First-principles data

Li₃In₂ (#166), r2SCAN-relaxed structure | r2SCAN + SOC + Boltzmann transport with a constant mean free path (remark: the same calculation in r2SCAN missed its lab check) | apparent carrier density from the size of the mean Hall coefficient at 295 K 1.73 ×10²² cm⁻³ | Hall mobility at 295 K per nm of mean free path 2.07 cm²/(V s)
Mg₃Ni₂Ga (#227), r2SCAN-relaxed structure | PBEsol + Boltzmann transport with a constant mean free path (remark: the same calculation in r2SCAN missed its lab check) | apparent carrier density from the size of the mean Hall coefficient at 295 K 5.78 ×10²² cm⁻³ | Hall mobility at 295 K per nm of mean free path 0.710 cm²/(V s)